Calculated properties

SCAN gives YSc$_{3}$Ga$_{3}$N$_{7}$ [R3m] a harmonic average of the effective mass of holes over crystal directions of 0.633 m_e.
PBE gives BaSrHfSnO$_{6}$ [P4/nmm] a harmonic average of the effective mass of holes over crystal directions of 1.297 m_e.
When unstrained CuI (γ, F-43m) is measured, the hole mass is 1.4 m_e. r2SCAN predicts that marshite (CuI) (-1.5% biaxial strain in the (111) plane) has a harmonic average of the effective mass of holes over crystal directions of 0.526 m_e, a strain-induced change in total energy of 3.137 meV atom⁻¹ and a direction-averaged in-plane stress σ$_{ip}$ (positive for tension) of -1.196 GPa.
PBE predicts that Ge$_{3}$HfTi$_{2}$O$_{9}$ [P4mm] has a harmonic average of the effective mass of holes over crystal directions of 0.736 m_e.
PBE gives Sc$_{2}$GaAlO$_{6}$ [P$\bar{6}$m2] (at 8 GPa) a harmonic average of the effective mass of holes over crystal directions of 1.091 m_e.
LDA predicts that MgPb$_{3}$O$_{4}$ [I4mm] (+2.25% biaxial strain in the (001) plane, other dimensions held) (remark: doubtful) has a harmonic average of the effective mass of holes over crystal directions of 5.997 m_e.
PBEsol gives Cd4Pb2S3Se3 [P3m1] a harmonic average of the effective mass of holes over crystal directions of 1.069 m_e.
PBE gives Ge$_{2}$ZrTiO$_{6}$ [Amm2] (remark: doubtful) a harmonic average of the effective mass of holes over crystal directions of 0.684 m_e.
LDA predicts that ZnTiMoO$_{6}$ [Cm] has a harmonic average of the effective mass of holes over crystal directions of 2.060 m_e.
PBEsol gives Zn$_{3}$STe$_{2}$ [P3m1] a harmonic average of the effective mass of holes over crystal directions of 0.191 m_e.
PBE predicts that ScGe$_{2}$TaO$_{6}$ [Fm$\bar{3}$m] (remark: doubtful) has a harmonic average of the effective mass of holes over crystal directions of 1.554 m_e.
PBEsol predicts that GeSiO$_{4}$ [I4$_{1}$md] (+2.25% uniaxial strain along [001], other dimensions held) has a harmonic average of the effective mass of holes over crystal directions of 1.238 m_e and a uniaxial tensile stress (negative in compression) of 12.98 GPa.
PBEsol gives PbZnS2 [Cm] (-1.5% biaxial strain in the (010) plane) a harmonic average of the effective mass of holes over crystal directions of 0.384 m_e, a strain-induced change in total energy of 2.643 meV atom⁻¹ and a direction-averaged in-plane stress σ$_{ip}$ (positive for tension) of -0.836 GPa.
PBEsol predicts that LiBO2 [P21/c] (-0.5% biaxial strain in the (001) plane) (remark: doubtful) has a harmonic average of the effective mass of holes over crystal directions of 2.099 m_e.
LDA gives RuFeSe$_{4}$ [P2/m] (remark: doubtful: the gap is so narrow that the bands may be inverted) a harmonic average of the effective mass of holes over crystal directions of 0.757 m_e.
PBEsol predicts that Cu$_{3}$In$_{2}$AlO$_{6}$ [C2/m] (-1% uniaxial strain along [100]) (remark: doubtful) has a harmonic average of the effective mass of holes over crystal directions of 3.523 m_e.